Relaxed structures from a DFT study of these cases:
- MoCl5 adsorbed on amorphous HfO2 with 6.7 F per nm²
- the reaction MoCl5 → MoCl4* + Cl* on amorphous HfO2 with 6.7 F per nm²

They can include metastable forms and reference structures, such as a clean host or a free molecule. Learned potentials proposed many of the starting structures, and made any amorphous part.

A slab (Cl5F8H6Hf28MoO55, net moment 1 μB), relaxed in r2SCAN+rVV10 with the first 49 atoms held:
103
Lattice="11.0452 0 0 -0.3012 10.8186 0 0 0 32.5" pbc="T T F"
H 3.936 6.808 6
O 4.146 7.474 6.655
H 0.503 1.544 7.021
H 2.618 3.776 7.006
O 1.034 0.885 7.479
O 1.971 3.436 7.627
H 6.892 8.544 7.691
O 1.544 9.102 7.87
O 9.528 8.735 8.066
Hf 3.057 7.979 8.209
H 4.377 10.627 8.22
O 2.018 6.307 8.3
O 4.565 9.685 8.312
O 6.901 8.256 8.61
Hf -0.088 9.996 8.558
O 10.165 4.413 8.75
Hf 2.333 1.742 8.914
O 4.261 1.958 8.916
Hf 1.026 4.792 8.981
H 6.879 6.044 8.958
O 9.872 0.572 9.287
O 6.962 5.309 9.578
O 7.57 2.533 9.751
Hf 8.725 8.243 9.782
O 1.72 0.124 9.932
Hf 5.617 9.168 10.042
O 1.548 3.061 10.13
Hf 8.717 4.309 10.109
O 3.958 7.954 10.117
Hf 5.618 2.347 10.356
O 9.403 6.454 10.39
O 10.53 9.066 10.431
O 5.564 0.263 10.567
Hf 8.797 1.012 10.78
O 7.66 9.826 10.836
O 0.983 5.385 10.872
O 5.046 4.194 10.951
O 6.887 7.56 10.973
O 9.74 2.813 11.216
Hf 6.206 5.764 11.69
O 1.466 8.172 11.661
Hf 0.732 10.249 11.7
Hf -0.152 6.857 11.828
Hf 0.517 3.438 11.92
O 7.726 4.499 11.956
O 4.279 2.08 12.061
O 6.846 1.814 12.203
Hf 3.387 7.977 12.179
O 5.192 9.052 12.168
O 9.938 0.175 12.22
O 0.951 1.481 12.344
O 4.194 6.136 12.356
O 10.289 5.059 12.594
O 2.779 10.173 12.556
Hf 5.179 0.299 12.691
Hf 7.444 8.762 12.678
Hf 4.052 3.956 12.85
O 9.372 8.14 12.852
O 2.063 4.13 13.16
O 6.849 7.001 13.504
Hf 7.363 3.113 13.629
O 5.833 4.511 13.661
O 0.413 9.86 13.72
O 6.7 10.313 13.737
Hf 10.657 1.005 13.964
O 0.406 6.863 13.97
O -0.081 3.134 14.158
O 3.054 8.031 14.211
O 8.765 1.777 14.407
O 4.383 0.144 14.535
O 3.755 2.753 14.558
Hf 10.271 5.145 14.562
Hf 2.228 10.085 14.718
O 8.363 4.523 14.801
Hf 10.303 8.564 14.92
O 1.447 1.137 14.98
O 6.305 1.972 14.987
O 9.265 10.284 14.993
Hf 1.836 3.258 15.083
Hf 7.284 6.164 15.237
O 9.153 6.86 15.276
Hf 7.671 0.385 15.43
Hf 2.017 6.773 15.377
O 3.287 5.073 15.476
O 0.801 5.01 15.795
O 1.146 8.592 15.813
Hf 4.477 1.58 16.004
F 5.436 6.872 15.989
F 6.385 4.693 16.384
O 7.314 9.153 16.351
F 2.908 10.816 16.614
F 5.937 0.336 16.741
F 2.591 2.56 16.838
Hf 4.511 5.296 16.999
F 3.082 6.93 17.13
F 4.834 3.225 17.253
Cl 10.043 8.65 17.517
Cl 8.547 0.663 17.814
Cl 7.568 6.569 18.033
Mo 7.653 8.946 18.071
F 4.139 5.263 18.849
Cl 5.51 8.998 18.863
Cl 8.493 9.295 20.179

A slab (Cl5F8H6Hf28MoO55, net moment 1 μB), relaxed in r2SCAN+rVV10 with the first 49 atoms held:
103
Lattice="11.0452 0 0 -0.3012 10.8186 0 0 0 32.5" pbc="T T F"
H 3.936 6.808 6
O 4.146 7.474 6.655
H 0.503 1.544 7.021
H 2.618 3.776 7.006
O 1.034 0.885 7.479
O 1.971 3.436 7.627
H 6.892 8.544 7.691
O 1.544 9.102 7.87
O 9.528 8.735 8.066
Hf 3.057 7.979 8.209
H 4.377 10.627 8.22
O 2.018 6.307 8.3
O 4.565 9.685 8.312
O 6.901 8.256 8.61
Hf -0.088 9.996 8.558
O 10.165 4.413 8.75
Hf 2.333 1.742 8.914
O 4.261 1.958 8.916
Hf 1.026 4.792 8.981
H 6.879 6.044 8.958
O 9.872 0.572 9.287
O 6.962 5.309 9.578
O 7.57 2.533 9.751
Hf 8.725 8.243 9.782
O 1.72 0.124 9.932
Hf 5.617 9.168 10.042
O 1.548 3.061 10.13
Hf 8.717 4.309 10.109
O 3.958 7.954 10.117
Hf 5.618 2.347 10.356
O 9.403 6.454 10.39
O 10.53 9.066 10.431
O 5.564 0.263 10.567
Hf 8.797 1.012 10.78
O 7.66 9.826 10.836
O 0.983 5.385 10.872
O 5.046 4.194 10.951
O 6.887 7.56 10.973
O 9.74 2.813 11.216
Hf 6.206 5.764 11.69
O 1.466 8.172 11.661
Hf 0.732 10.249 11.7
Hf -0.152 6.857 11.828
Hf 0.517 3.438 11.92
O 7.726 4.499 11.956
O 4.279 2.08 12.061
O 6.846 1.814 12.203
Hf 3.387 7.977 12.179
O 5.192 9.052 12.168
O 9.973 0.183 12.246
O 0.996 1.504 12.348
O 4.187 6.145 12.363
O 10.29 5.044 12.606
O 2.788 10.192 12.575
Hf 5.15 0.308 12.651
Hf 7.384 8.71 12.744
Hf 4.022 3.963 12.801
O 9.409 8.12 12.798
O 2.038 4.118 13.183
O 6.853 6.838 13.407
O 6.699 10.462 13.524
Hf 7.374 3.175 13.625
O 5.762 4.362 13.661
O 0.436 9.898 13.717
O 0.395 6.859 13.923
Hf 10.754 1.073 13.978
O -0.055 3.151 14.242
O 2.972 8.101 14.233
O 8.799 1.768 14.286
O 3.772 2.77 14.539
O 4.427 0.175 14.556
Hf 10.277 5.131 14.588
Hf 10.142 8.608 14.746
O 8.291 4.744 14.755
Hf 2.229 10.115 14.75
O 7.899 8.686 14.884
O 1.536 1.199 15.023
Hf 1.895 3.329 15.123
Hf 7.865 0.211 15.19
O 6.449 1.829 15.185
Hf 7.499 6.638 15.27
O 9.568 10.513 15.298
O 3.295 5.226 15.368
Hf 1.889 6.86 15.391
O 9.492 6.824 15.613
O 0.826 5.033 15.839
F 5.479 7.198 15.78
Hf 4.57 1.659 15.937
O 0.948 8.622 15.856
F 3.309 0.006 16.629
F 6.054 10.273 16.564
F 5.168 3.637 16.669
Hf 4.624 5.577 16.768
F 2.824 2.692 16.875
F 6.762 5.585 16.905
F 3.122 7.093 17.059
Cl 8.452 0.902 17.79
Cl 7.865 8.486 18.109
Cl 5.363 1.366 18.554
F 4.261 5.361 18.619
Mo 6.424 10.227 18.588
Cl 4.647 8.914 18.849
Cl 6.991 10.457 20.72

A slab (Cl5F8H6Hf28MoO55, net moment 1 μB), relaxed in r2SCAN+rVV10 with the first 49 atoms held:
103
Lattice="11.0452 0 0 -0.3012 10.8186 0 0 0 32.5" pbc="T T F"
H 3.936 6.808 6
O 4.146 7.474 6.655
H 0.503 1.544 7.021
H 2.618 3.776 7.006
O 1.034 0.885 7.479
O 1.971 3.436 7.627
H 6.892 8.544 7.691
O 1.544 9.102 7.87
O 9.528 8.735 8.066
Hf 3.057 7.979 8.209
H 4.377 10.627 8.22
O 2.018 6.307 8.3
O 4.565 9.685 8.312
O 6.901 8.256 8.61
Hf -0.088 9.996 8.558
O 10.165 4.413 8.75
Hf 2.333 1.742 8.914
O 4.261 1.958 8.916
Hf 1.026 4.792 8.981
H 6.879 6.044 8.958
O 9.872 0.572 9.287
O 6.962 5.309 9.578
O 7.57 2.533 9.751
Hf 8.725 8.243 9.782
O 1.72 0.124 9.932
Hf 5.617 9.168 10.042
O 1.548 3.061 10.13
Hf 8.717 4.309 10.109
O 3.958 7.954 10.117
Hf 5.618 2.347 10.356
O 9.403 6.454 10.39
O 10.53 9.066 10.431
O 5.564 0.263 10.567
Hf 8.797 1.012 10.78
O 7.66 9.826 10.836
O 0.983 5.385 10.872
O 5.046 4.194 10.951
O 6.887 7.56 10.973
O 9.74 2.813 11.216
Hf 6.206 5.764 11.69
O 1.466 8.172 11.661
Hf 0.732 10.249 11.7
Hf -0.152 6.857 11.828
Hf 0.517 3.438 11.92
O 7.726 4.499 11.956
O 4.279 2.08 12.061
O 6.846 1.814 12.203
Hf 3.387 7.977 12.179
O 5.192 9.052 12.168
O 9.944 0.174 12.216
O 0.952 1.478 12.358
O 4.2 6.132 12.367
O 10.281 5.051 12.604
O 2.771 10.17 12.568
Hf 5.205 0.305 12.7
Hf 7.458 8.778 12.673
Hf 4.054 3.952 12.862
O 9.386 8.133 12.853
O 2.063 4.119 13.166
O 6.877 6.99 13.43
Hf 7.379 3.117 13.61
O 5.843 4.512 13.724
O 0.405 9.859 13.732
O 6.707 10.323 13.721
Hf 10.668 0.992 13.973
O 0.391 6.843 13.972
O -0.078 3.121 14.165
O 3.016 8.026 14.203
O 8.777 1.779 14.377
O 4.394 0.113 14.543
O 3.742 2.723 14.524
Hf 10.236 5.117 14.58
Hf 2.223 10.065 14.726
O 6.301 1.938 14.902
O 8.308 4.495 14.885
Hf 10.275 8.537 14.914
O 1.449 1.134 15.017
O 9.214 10.229 14.952
Hf 1.844 3.256 15.097
Hf 7.227 6.173 15.177
O 9.135 6.824 15.281
Hf 7.692 0.427 15.428
Hf 1.988 6.761 15.367
O 3.21 5.015 15.49
F 5.206 6.653 15.535
O 0.76 5.001 15.806
O 1.118 8.57 15.817
Hf 4.495 1.562 15.97
Cl 6.933 8.663 16.399
F 2.928 10.798 16.613
F 6.002 0.427 16.782
F 2.762 2.577 16.851
F 5.132 3.373 16.899
Hf 4.48 5.314 16.966
F 6.58 5.441 17.038
F 3.137 6.974 17.087
Cl 8.785 0.781 17.612
Cl 10.083 8.659 17.58
F 3.923 5.092 18.752
Mo 7.978 8.873 18.769
O 7.721 7.266 19.056
Cl 6.035 9.856 19.469
Cl 9.143 9.608 20.567

A slab (Cl5F8H6Hf28MoO55, net moment 1 μB), relaxed in r2SCAN+rVV10 with the first 49 atoms held:
103
Lattice="11.0452 0 0 -0.3012 10.8186 0 0 0 32.5" pbc="T T F"
H 3.936 6.808 6
O 4.146 7.474 6.655
H 0.503 1.544 7.021
H 2.618 3.776 7.006
O 1.034 0.885 7.479
O 1.971 3.436 7.627
H 6.892 8.544 7.691
O 1.544 9.102 7.87
O 9.528 8.735 8.066
Hf 3.057 7.979 8.209
H 4.377 10.627 8.22
O 2.018 6.307 8.3
O 4.565 9.685 8.312
O 6.901 8.256 8.61
Hf -0.088 9.996 8.558
O 10.165 4.413 8.75
Hf 2.333 1.742 8.914
O 4.261 1.958 8.916
Hf 1.026 4.792 8.981
H 6.879 6.044 8.958
O 9.872 0.572 9.287
O 6.962 5.309 9.578
O 7.57 2.533 9.751
Hf 8.725 8.243 9.782
O 1.72 0.124 9.932
Hf 5.617 9.168 10.042
O 1.548 3.061 10.13
Hf 8.717 4.309 10.109
O 3.958 7.954 10.117
Hf 5.618 2.347 10.356
O 9.403 6.454 10.39
O 10.53 9.066 10.431
O 5.564 0.263 10.567
Hf 8.797 1.012 10.78
O 7.66 9.826 10.836
O 0.983 5.385 10.872
O 5.046 4.194 10.951
O 6.887 7.56 10.973
O 9.74 2.813 11.216
Hf 6.206 5.764 11.69
O 1.466 8.172 11.661
Hf 0.732 10.249 11.7
Hf -0.152 6.857 11.828
Hf 0.517 3.438 11.92
O 7.726 4.499 11.956
O 4.279 2.08 12.061
O 6.846 1.814 12.203
Hf 3.387 7.977 12.179
O 5.192 9.052 12.168
O 9.972 0.171 12.231
O 1.001 1.479 12.318
O 4.178 6.16 12.369
Hf 5.213 0.34 12.633
O 10.308 5.071 12.607
O 2.785 10.192 12.576
Hf 7.399 8.695 12.745
Hf 4.042 3.957 12.803
O 9.413 8.115 12.823
O 2.068 4.093 13.172
O 6.89 6.816 13.357
O 6.721 10.465 13.528
Hf 7.392 3.2 13.601
O 5.774 4.429 13.651
O 0.421 9.843 13.769
Hf 10.728 1.056 13.953
O -0.045 3.116 14.139
O 0.424 6.881 14.064
O 8.793 1.804 14.294
O 2.832 8.122 14.318
O 4.474 0.192 14.509
O 3.83 2.772 14.543
Hf 10.306 5.11 14.585
Hf 2.303 10.141 14.669
O 8.317 4.684 14.756
Hf 10.023 8.619 14.828
O 7.851 8.627 14.87
O 1.534 1.178 14.981
O 6.431 1.965 14.996
Hf 1.916 3.231 15.087
Hf 7.773 0.291 15.191
Hf 7.502 6.551 15.219
O 9.464 10.56 15.231
O 3.274 5.209 15.465
O 9.469 6.753 15.548
Hf 1.895 6.737 15.584
F 5.528 7.091 15.669
O 0.844 4.873 15.784
Hf 4.661 1.644 15.935
O 0.895 8.821 16.186
F 3.387 0.041 16.564
F 6.349 0.225 16.703
F 2.889 2.615 16.841
F 5.216 3.545 16.816
Hf 4.689 5.546 16.803
F 6.803 5.567 16.929
F 3.438 7.236 16.924
Cl 9.241 8.846 17.515
Cl 0.589 0.541 18
Cl 0.819 6.633 17.962
Mo 0.588 9.109 18.089
F 4.244 5.404 18.626
Cl 2.672 9.296 18.935
Cl -0.226 8.687 20.167

A slab (Cl5F8H6Hf28MoO55, net moment 1 μB), relaxed in r2SCAN+rVV10 with the first 49 atoms held:
103
Lattice="11.0452 0 0 -0.3012 10.8186 0 0 0 32.5" pbc="T T F"
H 3.936 6.808 6
O 4.146 7.474 6.655
H 0.503 1.544 7.021
H 2.618 3.776 7.006
O 1.034 0.885 7.479
O 1.971 3.436 7.627
H 6.892 8.544 7.691
O 1.544 9.102 7.87
O 9.528 8.735 8.066
Hf 3.057 7.979 8.209
H 4.377 10.627 8.22
O 2.018 6.307 8.3
O 4.565 9.685 8.312
O 6.901 8.256 8.61
Hf -0.088 9.996 8.558
O 10.165 4.413 8.75
Hf 2.333 1.742 8.914
O 4.261 1.958 8.916
Hf 1.026 4.792 8.981
H 6.879 6.044 8.958
O 9.872 0.572 9.287
O 6.962 5.309 9.578
O 7.57 2.533 9.751
Hf 8.725 8.243 9.782
O 1.72 0.124 9.932
Hf 5.617 9.168 10.042
O 1.548 3.061 10.13
Hf 8.717 4.309 10.109
O 3.958 7.954 10.117
Hf 5.618 2.347 10.356
O 9.403 6.454 10.39
O 10.53 9.066 10.431
O 5.564 0.263 10.567
Hf 8.797 1.012 10.78
O 7.66 9.826 10.836
O 0.983 5.385 10.872
O 5.046 4.194 10.951
O 6.887 7.56 10.973
O 9.74 2.813 11.216
Hf 6.206 5.764 11.69
O 1.466 8.172 11.661
Hf 0.732 10.249 11.7
Hf -0.152 6.857 11.828
Hf 0.517 3.438 11.92
O 7.726 4.499 11.956
O 4.279 2.08 12.061
O 6.846 1.814 12.203
Hf 3.387 7.977 12.179
O 5.192 9.052 12.168
O 9.962 0.182 12.25
O 0.987 1.5 12.363
O 4.178 6.146 12.36
O 10.298 5.042 12.612
O 2.764 10.181 12.577
Hf 5.188 0.328 12.654
Hf 4.035 3.959 12.814
O 9.4 8.118 12.817
Hf 7.379 8.716 12.764
O 2.046 4.106 13.19
O 6.855 6.839 13.391
Hf 7.389 3.187 13.605
O 6.696 10.457 13.587
O 5.774 4.407 13.652
O 0.41 9.887 13.728
O 0.401 6.853 13.938
Hf 10.724 1.058 13.987
O 2.97 8.087 14.241
O 8.789 1.769 14.293
O -0.047 3.14 14.252
O 4.405 0.156 14.525
O 3.791 2.745 14.542
Hf 10.3 5.123 14.599
Hf 2.225 10.095 14.727
O 8.315 4.726 14.752
Hf 10.111 8.599 14.764
O 7.871 8.634 14.926
O 1.517 1.174 15.045
O 6.412 1.944 14.998
Hf 1.916 3.304 15.123
Hf 7.49 6.589 15.244
Hf 7.789 0.289 15.268
O 9.516 10.508 15.321
O 3.308 5.169 15.397
Hf 1.901 6.854 15.415
O 9.487 6.803 15.628
F 5.48 7.119 15.782
Hf 4.631 1.599 15.92
O 0.849 5.019 15.85
O 0.943 8.608 15.876
F 6.189 0.161 16.649
F 3.027 10.811 16.634
F 5.194 3.513 16.813
Hf 4.635 5.497 16.791
F 2.855 2.615 16.876
F 6.775 5.542 16.916
F 3.172 7.063 17.061
Cl 8.709 1.791 17.494
Cl 0.767 0.551 17.95
Cl 8.185 9.492 18.054
F 4.229 5.299 18.633
Mo 9.885 0.255 18.894
Cl 10.251 9.536 20.43
Cl 9.35 1.65 20.559

A slab (Cl5F8H6Hf28MoO55, net moment 1 μB), relaxed in r2SCAN+rVV10 with the first 49 atoms held:
103
Lattice="11.0452 0 0 -0.3012 10.8186 0 0 0 32.5" pbc="T T F"
H 3.936 6.808 6
O 4.146 7.474 6.655
H 0.503 1.544 7.021
H 2.618 3.776 7.006
O 1.034 0.885 7.479
O 1.971 3.436 7.627
H 6.892 8.544 7.691
O 1.544 9.102 7.87
O 9.528 8.735 8.066
Hf 3.057 7.979 8.209
H 4.377 10.627 8.22
O 2.018 6.307 8.3
O 4.565 9.685 8.312
O 6.901 8.256 8.61
Hf -0.088 9.996 8.558
O 10.165 4.413 8.75
Hf 2.333 1.742 8.914
O 4.261 1.958 8.916
Hf 1.026 4.792 8.981
H 6.879 6.044 8.958
O 9.872 0.572 9.287
O 6.962 5.309 9.578
O 7.57 2.533 9.751
Hf 8.725 8.243 9.782
O 1.72 0.124 9.932
Hf 5.617 9.168 10.042
O 1.548 3.061 10.13
Hf 8.717 4.309 10.109
O 3.958 7.954 10.117
Hf 5.618 2.347 10.356
O 9.403 6.454 10.39
O 10.53 9.066 10.431
O 5.564 0.263 10.567
Hf 8.797 1.012 10.78
O 7.66 9.826 10.836
O 0.983 5.385 10.872
O 5.046 4.194 10.951
O 6.887 7.56 10.973
O 9.74 2.813 11.216
Hf 6.206 5.764 11.69
O 1.466 8.172 11.661
Hf 0.732 10.249 11.7
Hf -0.152 6.857 11.828
Hf 0.517 3.438 11.92
O 7.726 4.499 11.956
O 4.279 2.08 12.061
O 6.846 1.814 12.203
Hf 3.387 7.977 12.179
O 5.192 9.052 12.168
O 9.975 0.185 12.257
O 1.008 1.5 12.36
O 4.185 6.153 12.356
O 10.28 5.032 12.602
O 2.816 10.205 12.611
Hf 5.11 0.305 12.687
Hf 7.373 8.718 12.735
Hf 4.029 3.979 12.787
O 9.402 8.123 12.787
O 2.043 4.136 13.171
O 6.865 6.845 13.384
O 6.637 10.443 13.545
Hf 7.403 3.177 13.594
O 5.78 4.384 13.623
O 0.437 9.893 13.714
O 0.381 6.842 13.906
Hf 10.775 1.072 13.996
O -0.024 3.148 14.236
O 2.943 8.091 14.223
O 8.841 1.79 14.29
O 3.797 2.809 14.517
Hf 10.271 5.121 14.585
O 4.394 0.196 14.721
Hf 10.127 8.603 14.74
O 8.284 4.745 14.771
Hf 2.207 10.078 14.774
O 7.899 8.691 14.888
O 1.573 1.176 15.073
O 6.479 1.909 15.083
Hf 1.917 3.344 15.111
Hf 7.895 0.19 15.172
Hf 7.496 6.631 15.247
O 9.591 10.517 15.332
O 3.292 5.234 15.378
Hf 1.864 6.844 15.382
O 9.484 6.821 15.602
F 5.455 7.2 15.665
O 0.82 5.027 15.834
O 0.889 8.58 15.839
Hf 4.711 1.802 15.919
F 5.293 3.751 16.62
F 2.883 2.775 16.835
Hf 4.613 5.655 16.769
F 2.833 10.193 16.799
F 6.766 10.781 16.9
F 6.769 5.777 16.986
F 3.117 7.137 17.013
Cl 4.838 1.332 18.463
Cl 4.841 8.969 18.544
F 4.207 5.373 18.595
Cl 1.592 0.86 18.713
Mo 3.001 10.229 18.942
Cl 1.644 8.454 19.268
Cl 3.332 10.533 21.135

A slab (Cl5F8H6Hf28MoO55, net moment 1 μB), relaxed in r2SCAN+rVV10 with the first 49 atoms held:
103
Lattice="11.0452 0 0 -0.3012 10.8186 0 0 0 32.5" pbc="T T F"
H 3.936 6.808 6
O 4.146 7.474 6.655
H 0.503 1.544 7.021
H 2.618 3.776 7.006
O 1.034 0.885 7.479
O 1.971 3.436 7.627
H 6.892 8.544 7.691
O 1.544 9.102 7.87
O 9.528 8.735 8.066
Hf 3.057 7.979 8.209
H 4.377 10.627 8.22
O 2.018 6.307 8.3
O 4.565 9.685 8.312
O 6.901 8.256 8.61
Hf -0.088 9.996 8.558
O 10.165 4.413 8.75
Hf 2.333 1.742 8.914
O 4.261 1.958 8.916
Hf 1.026 4.792 8.981
H 6.879 6.044 8.958
O 9.872 0.572 9.287
O 6.962 5.309 9.578
O 7.57 2.533 9.751
Hf 8.725 8.243 9.782
O 1.72 0.124 9.932
Hf 5.617 9.168 10.042
O 1.548 3.061 10.13
Hf 8.717 4.309 10.109
O 3.958 7.954 10.117
Hf 5.618 2.347 10.356
O 9.403 6.454 10.39
O 10.53 9.066 10.431
O 5.564 0.263 10.567
Hf 8.797 1.012 10.78
O 7.66 9.826 10.836
O 0.983 5.385 10.872
O 5.046 4.194 10.951
O 6.887 7.56 10.973
O 9.74 2.813 11.216
Hf 6.206 5.764 11.69
O 1.466 8.172 11.661
Hf 0.732 10.249 11.7
Hf -0.152 6.857 11.828
Hf 0.517 3.438 11.92
O 7.726 4.499 11.956
O 4.279 2.08 12.061
O 6.846 1.814 12.203
Hf 3.387 7.977 12.179
O 5.192 9.052 12.168
O 9.968 0.157 12.201
O 0.957 1.477 12.359
O 4.197 6.132 12.365
O 10.285 5.041 12.601
O 2.773 10.167 12.572
Hf 5.205 0.298 12.698
Hf 7.453 8.79 12.68
O 9.389 8.133 12.842
Hf 4.062 3.951 12.875
O 2.081 4.104 13.173
O 6.855 7.016 13.43
Hf 7.387 3.143 13.582
O 5.859 4.556 13.725
O 0.404 9.855 13.734
O 6.697 10.306 13.769
Hf 10.698 0.988 13.962
O 0.401 6.834 13.96
O 8.789 1.769 14.197
O -0.049 3.107 14.175
O 3.005 8.035 14.213
O 4.39 0.139 14.532
O 3.783 2.735 14.557
Hf 10.246 5.1 14.58
Hf 2.229 10.063 14.735
O 6.335 1.991 14.942
O 8.335 4.467 14.858
Hf 10.275 8.502 14.874
O 1.475 1.116 15.006
O 9.173 10.184 14.981
Hf 1.871 3.252 15.123
Hf 7.183 6.124 15.15
O 9.134 6.799 15.24
Hf 7.772 0.533 15.405
Hf 2.001 6.746 15.384
O 3.255 5.034 15.523
F 5.222 6.698 15.641
O 0.783 4.995 15.802
O 1.065 8.557 15.836
Hf 4.546 1.556 15.983
O 7.199 7.911 16.547
F 2.987 10.759 16.622
F 6.108 0.259 16.702
F 2.745 2.491 16.838
F 6.571 5.149 16.882
F 5.058 3.299 17.042
Hf 4.455 5.312 17.09
F 3.03 6.963 17.133
Cl 8.98 1.462 17.284
Cl 9.833 8.685 17.65
Mo 7.637 7.906 18.212
F 3.462 4.781 18.609
Cl 5.442 7.093 18.867
Cl 8.579 6.096 19.153
Cl 7.298 9.709 19.492
